Calculated properties

According to PBEsol ΔSCF on r2SCAN+rVV10 geometries, an N atom (in C7H13HfN2; bonded to 2 C and Hf; accepting an H bond from N) of the adsorbed product of the step N-Hf(C5H5)(NMe2)2* + NH3 → N-Hf(C5H5)(NH2)(NMe2)* + HNMe2 (earlier: HfCp(NMe2)3 binds at N-H and loses NMe2 as HNMe2) on β-Si3N4 (0001) facet functionalized with NH2 at 6.0/nm² and NH at 6.0/nm² (adsorbate coverage of 0.67 per nm²) (remark: not checked against measurements; the product may have lower forms) has a core-level N 1s binding-energy shift (relative to N bonded to 2 C and Hf in gaseous HfCp(NMe2)3) of -1.19 eV.
At the RPBE ΔSCF on r2SCAN+rVV10 geometries level, an N atom (bonded to 2 C and Sn; one of 2 alike) of intact adsorbed Sn(NMe2)4 on Ru(0001) surface with a 1/4 ML p(2×2) oxygen adlayer in hcp hollow sites (adsorbate coverage of 0.99 per nm²) (remark: not checked against measurements; at best metastable, as a reacted form is lower; a bond of the surface opens) shows a core-level N 1s binding-energy shift (relative to N bonded to 2 C and Sn in gaseous Sn(NMe2)4, after adding the adsorbate-free surface's work function) of -1.18 eV.
According to RPBE ΔSCF on r2SCAN+rVV10 geometries, an N atom (in C4H13NSi2; bonded to H and 2 Si, and to Rh of the surface) of reacted SiMe3(NHSiMe3) (split into C4H13NSi2 (on Rh) and 2 × CH3 (on Rh)) on bare Rh(111) (coverage 1.01 per nm²) (remark: not checked against measurements; other products may be lower) has a core-level N 1s binding-energy shift (relative to N bonded to H and 2 Si in gaseous SiMe3(NHSiMe3), after adding the adsorbate-free surface's work function) of 0.01 eV.
According to r2SCAN ΔSCF on HSE06 geometries, an N atom (bonded to 3 Si at 1.70 to 1.74 Å; 1.1 Å into the amorphous SiO2 from the interface) in a stack of SiO2 on Si3N4 (remark: atoms' shifts narrowly missed their lab check; one small model of the interface; includes this model's interface dipole) has a core-level N 1s binding-energy shift (relative to the mean line inside the amorphous Si3N4) of 0.29 eV.